DFT results

Crystal & Space group & Case & Theory & Remark & Result \\
\hline
monoclinic ZrO2 & P21/c & C on O's site next to N on O's site, charge +2, spin 1/2, on the O site with 3 Zr at a mean 2.09 Å and the O site with 3 Zr at a mean 2.09 Å, about C1 symmetry, nucleus: N with 1 C at 1.23 Å and 3 Zr at 2.28 to 2.66 Å, part of the defect, 1.23 Å from the atom with the most spin & HSE06 & - & ¹⁴N HFC principal value A_ii (lowest in magnitude) -9.20 MHz; ¹⁴N principal hyperfine coupling constant (middle by magnitude) -10.8 MHz; largest-magnitude principal value of the ¹⁴N hyperfine tensor 19.7 MHz; core-polarization correction to the ¹⁴N Fermi-contact hyperfine coupling -8.65 MHz \\
otherwise H-covered Si(001)-2×1, with its top layer of Ge & - & reaction GeH2C4H9* → GeH3* + CH2C(CH3)2(g) (β-hydride elimination; the group's β H atom goes to the Ge atom that bore the alkyl) at the two atoms of one dimer (Ge-GeH2C4H9 and Ge-H), simulation cell of area 2.36 nm² & HSE06-D3(BJ)//r²SCAN+rVV10 & its k-points omit Γ, so the gap may be too wide & vacuum-aligned lowest empty level of the slab after reaction and purge of any gaseous product -3.07 eV \\
zincblende gallium monophosphide & F-43m & Ga-on-P antisite defect (GaP), spin magnetic moments of 3 and 2 μB in charge states +1 and 0, respectively & r2SCAN & the spin is unsure; a lower electronic state was found; such values missed their lab check & PL FWHM (0 K, electron capture, initial charge +1) 0.19 eV \\
bare siloxane-terminated α-quartz SiO2(0001) & - & reaction GaMe3 → GaMe2* + Me* (dissociative adsorption), simulation cell of area 1.44 nm² & rev-vdW-DF2//r²SCAN+rVV10 & r2SCAN+rVV10 missed its lab check on barriers; another bond may react more easily; may be largely strain & activation energy of the backward reaction 0.23 eV \\
a-InGaZnO (In:Ga:Zn = 1:3:2) & - & O atom (bonded to 1 Ga and 2 Zn; 3.04 Å from the defect) at an O vacancy with one H 3.8 Å away (charge -1; as H on metal; the missing O was bonded to 3 Ga; the metals nearest to the vacant site are Ga at 1.4 Å, In at 2.1 Å, Zn at 2.4 Å, Ga at 3.3 Å and Ga at 3.4 Å) & r2SCAN & not checked against measurements; a learned potential made the glass; metals trap two of the electrons, and in HSE06 such forms are almost never as stable as charge +1; without the cell's charged background, about 0.2 eV higher per unit of positive charge; with the core hole its sign may differ & initial-state ΔBE(O 1s) vs. the O mean in the defect-free film -0.45 eV; O 1s BE shift (initial state only, same atom, defective minus pristine) 0.02 eV \\
molybdenum mononitride & Pnma & interstitial O atom (O_i), minimum-energy configuration, O_N plus kicked-out N, O coordination 6 Mo + 4 N, off-lattice host N & r2SCAN & - & net Bader charge of oxygen -1.28 e; Bader atomic volume of oxygen 9.8 Å^3 \\
hydroxylated wurtzite ZnO(0001) (5.6 bridging OH/nm²) & - & surface O atom (bonded to H and Zn, and to Zn of the adsorbate; donating an H bond to O; 0.6 Å above the adsorbate-free surface's top heavy atom) beside the adsorbed product of the step O-ZnEt* + H2O2 → O-Zn(OEt)* + H2O (earlier: ZnEt2 binds at O-H and loses Et as C2H6), adsorbate coverage of 0.92 per nm² & HSE06 ΔSCF on r²SCAN+rVV10 geometries & its lab check passed, but had no case like this; the slab has an unscreened polarization field; the slab's own field lowers the top's lines by roughly 0.2 eV against the substrate's; the product may have lower forms & O 1s core-level binding energy (CLBE, from the surface's pre-adsorption vacuum level, aligned to one measured peak) 534.27 eV; oxygen 1s core-electron binding energy shift (ΔCEBE) from the same level in the substrate 1.16 eV \\
cuprite (red copper oxide) & - & Mg on the Cu site (MgCu), spin magnetic moments of 0 and 1 μB in charge states +1 and 0, respectively & HSE06 & it has rearranged away from the named sites; such barriers missed their lab check, and real ones can be far lower & nonradiative electron capture barrier in the Marcus approximation, charge state +1 before capture 0.22 eV; classical hole-capture energy barrier from the crossing of the configuration-coordinate curves, initial charge 0 2.19 eV \\
H adatom on Ir(111) already carrying 7.8 Cl atoms/nm² & - & A = 1.03 nm² & optB88-vdW//rev-vdW-DF2 & the same calculation in rev-vdW-DF2 missed its lab check on clean surfaces; the search may have missed a lower arrangement of the layer & H2(g)-referenced formation energy -0.16 eV; adsorption energy penalty vs. the clean surface (positive = weaker binding) 0.31 eV \\
β-Si3N4(0001) with 6.0 NH2 and 6.0 NH per nm² & - & etch step (*N)SiF3 + HF(g) + H2O(g) → *NH + H2O(g) + SiF4(g) (HF breaking the last Si-N back bond, with H2O as the proton's relay; once the site has reacted with 2 HF; the site also has a dative bond), 1.50 nm² cell & rev-vdW-DF2//r²SCAN+rVV10 & r2SCAN+rVV10 missed its lab check on barriers; the reference surface relaxed to a lower form & activation energy from the adsorbed state 1.29 eV; relative energy of the transition state, with the separated reactants as zero -0.14 eV; backward barrier from the adsorbed product state 1.69 eV; overall barrier including desorption (largest rise from any state to a later one) 1.29 eV \\
Ni2Si & Pnma & P migration by the interstitial mechanism, at rest P takes a site of Si and pushes that atom out, at the highest saddle for diffusion along [010], P next to 5 Ni and 2 Si, host Ni displaced off the lattice sites & r2SCAN & - & d_min(P-Ni) 2.00 Å; d_min(P-Si) 2.13 Å; P–vacancy distance (vacancy on the nearest ideal Ni site) 1.15 Å; P jump distance 2.05 Å \\
aqueous Si(GeH3)(OH)2-GeH3 + F⁻ reaction (Si–Ge cleavage, SiGe cluster model) & - & 6 added explicit waters, c(etchant) = 1 mol/L, along the associative path & PBE0-D3(BJ)/SMD//B3LYP-D4 & this method missed its lab check & ΔG_RC relative to isolated reactants (T = 25 °C) -1.9 kJ/mol; activation free energy from the separated reactants to the first transition state (Si–F bond formation) at 25 °C 35.7 kJ/mol; Gibbs energy change from the separated reactants to the first intermediate (adduct) at 25 °C 19.1 kJ/mol; Gibbs energy of the Si–Ge cleavage transition state (TS2) at 25 °C measured from the reactants at infinite separation 28.7 kJ/mol; free energy of intermediate 2, with the bond cleaved and a new group on the centre, relative to the isolated reactants at 25 °C 2.8 kJ/mol; Gibbs energy ΔG of transition state 3 (hydrogen transfer step) with respect to infinitely separated reactants at 25 °C 8.8 kJ/mol \\
clean (111) surface of platinum & - & Si atom (in C6H18N3Si; bonded to 3 N, and to Pt of the surface) of reacted SiH(NMe2)3 (split into C6H18N3Si (on Pt) and H (on Pt)), adsorbate coverage of 0.94 per nm² & r²SCAN+rVV10 & other products may be lower & Si-N bond length (min) 1.72 Å; max. Si-N bond distance 1.83 Å; interatomic distance of the Si-Pt bond (adsorbate to substrate) 2.28 Å; vertical offset Δz from the highest non-H atom of the pre-adsorption surface 2.2 Å \\
the gas-phase ligand exchange RuCl4 + SiH(CH3)3 → RuHCl3 + SiCl(CH3)3 & - & - & r²SCAN-D4//ωB97X-D3(BJ) & not checked against measurements; a ground state's spin is unsure & 298 K reaction enthalpy -86.0 kJ/mol \\
clean (111) surface of copper & - & N atom (bonded to 3 C and Al) of intact adsorbed AlH3(NEtMe2), adsorbate coverage of 1.14 per nm² & r²SCAN ΔSCF on r²SCAN+rVV10 geometries & not checked against measurements; at best metastable, as a reacted form is lower & initial-state part of the N 1s shift (relative to N bonded to 3 C and Al in gaseous AlH3(NEtMe2), after adding the adsorbate-free surface's work function) 1.43 eV \\
bixbyite In2O3 & Ia-3 & Te on O's site, net spin 0 μB at charge +2 and 1 μB at charge +1 & HISS & one charge is never the lowest (negative U); the host also self-traps holes; such values missed their lab check & vertical photoluminescence energy for hole capture at charge +1 1.46 eV \\
otherwise Cl-terminated Si(001)-(2×1) & - & reaction Si3H8(g) → Si3H7* + H* (dissociative adsorption) at the two atoms of one dimer (bare Si and bare Si), simulation cell of area 2.36 nm² & transition-state theory on HSE06-D3(BJ)//r²SCAN+rVV10 with a ωB97M-V cluster correction & r2SCAN+rVV10 missed its lab check on barriers & base-10 logarithm of the forward reaction rate constant (s⁻¹) from the adsorbed complex at 800 °C 10.6; base-10 logarithm of the forward reaction rate constant (s⁻¹) from the adsorbed complex at 1000 °C 10.9 \\
a-InGaZnO (In:Ga:Zn = 3:1:1) & - & O atom (neighbours Ga at 1.81 Å (which has 4 O), Zn at 1.99 Å (4 O), In at 2.17 Å (5 O); 2.47 Å from the defect) at an O vacancy (charge +2; the missing O was bonded to 2 In, 1 Ga and 1 Zn; nearest metals Zn at 2.3 Å, In at 2.5 Å, In at 2.7 Å, Ga at 2.9 Å and In at 3.1 Å), broadening = 1 eV, energy calibrated to expt. ZnO peak & LAK with a full core hole on r²SCAN geometries & such values missed their lab check; a learned potential made the glass & O K-edge XANES onset energy at σ = 0.25 Mb 531.62 eV; center of gravity of the O K-edge absorption from 528 to 548 eV 538.58 eV; position of the 1st of 4 absorption peaks at the O K edge 533.1 eV; O K-edge XAS peak position (peak 2 of 4) 537.0 eV; E_peak (O K-edge absorption, peak 3 of 4) 538.8 eV; X-ray absorption peak energy E_p (O K edge, 4th of 4 peaks) 546.4 eV \\
4H-carborundum & - & interstitial Pt atom (Pt_i), 4H polytype, charge +1, spin 1/2, about C1 symmetry, nucleus: C with 3 Si at 1.79 to 2.17 Å and 1 Pt at 1.93 Å, with the most spin & PBEsol on HSE06 geometries & - & carbon-13 contact hyperfine coupling 62.1 MHz; dipolar ¹³C hyperfine coupling constant T (A∥ = a_iso + 2T) 37.3 MHz; N↑ − N↓ in the atom's Voronoi cell 0.407 electrons \\
one Cr adatom on unsupported graphene with a four-atom hole (a C and its three first neighbours) whose 6 dangling bonds are each passivated by one H & - & transition state for permeation through the layer & r²SCAN+rVV10 & a lower path may be missing & d_min(Cr–H) 2.03 Å \\
amorphous Ga2O3 & - & O atom (bonded to 3 Ga; 2.59 Å from the defect) (the lower in coupling of 2 such) at an O vacancy holding one H (charge -1; as H on metal; the missing O was bonded to 3 Ga; nearest metals Ga at 1.9 Å, Ga at 2.0 Å, Ga at 2.2 Å, Ga at 3.0 Å and Ga at 3.2 Å) & LAK on r²SCAN geometries & such values missed their lab check; a learned potential made the glass; metals trap two of the electrons & ¹⁷O quadrupole coupling constant (C_Q) 4.71 MHz \\
SiH2Cl adsorbed on Si-terminated MnP-type RhSi(011) (axes b < a < c) precovered with 4.4 PF3 per nm² & - & A = 1.58 nm² & optB88-vdW//rev-vdW-DF2 & the same calculation in rev-vdW-DF2 missed its lab check on clean surfaces; an adsorbed state may be short-lived & adsorption energy penalty vs. the clean surface (positive = weaker binding) 0.80 eV \\
YAl3N4 & Cm & K on the Al site (KAl), ordered-alloy cell, site 2a, N coordination number 4, mean interatomic distance to these N atoms 1.95 Å & HSE06 & the host's gap may be too narrow & (+3/+4) CTL above the VBM 1.10 eV; (+3/+4) CTL below the CBM 2.63 eV \\
shorted FeCAP made of (001)-oriented Pca21 Hf0.5Zr0.5O2 and (100)-oriented, oxygen-terminated IrO2 electrodes & - & 8 cation planes thick, ordered alloy, rutile IrO2 strained to fit the film, abrupt single-domain model, polarization counted from cubic fluorite, with 1/2 O added and 1/2 H added for each outermost cation at its top interface, at the top electrode & LDA on r²SCAN+rVV10 geometries & the same calculation in r2SCAN+rVV10 missed its lab check; sensitive to spin; includes any change in the interface's bonding & change in electron Schottky barrier height on polarization reversal (P away from minus toward the electrode) 0.08 eV \\